Calculated properties

TiSn3SSe7 (space group P3m1), at 4 GPa
functional: r²SCAN+D3(BJ)
volume change: -9.097 %